First-principles data

Formula & Space group & Method & Density of states within about 0.2 eV of the Fermi level [states/eV per atom] \\
\hline
Ti₆Si₂BC & #12 & DFT (r2SCAN) & 0.610 \\